Crystal & Space group & Case & Method & Remark & Average electron effective mass [m0] & lab value \\
\hline
hexagonal La₂O₃ & P-3m1 & - & WC & doubtful & 1.35 & - \\
ScGa3O6 & Cm & - & GGA-PBEsol & - & 0.30 & - \\
HfZr₂SnO₈ & P-4m2 & - & LAK & - & 0.50 & - \\
HfGeO₄ & P-4m2 & - & DFT-LDA & - & 0.23 & - \\
CdZn4Se5 & I-4m2 & -1.2% biaxial strain in the (001) plane & GGA-PBE & - & 0.08 & - \\
YAlO₃ & Imma & - & GGA-PBE & - & 0.80 & - \\
Cs₂InScH₆ & Fm-3m & cell parameters taken from Cs₂InAlH₆ & GGA-PBEsol & - & 0.67 & - \\
B1 PbSe & - & (001) biaxial strain, ε = +1.6% & GGA-PBE & - & 0.14 & unstrained PbSe (Fm-3m): electron mass = 0.07 m_e (300 K) \\